| Compound | Symmetry | Method | Atomic volume [Å^3/atom] |
|---|---|---|---|
| LiScI4 | C2/m | PET-MAD-S 1.6+D3(BJ) (machine-learned potential) | 33.7 |
| HfRhPtIn | I-4m2 | PBEsol | 16.7 |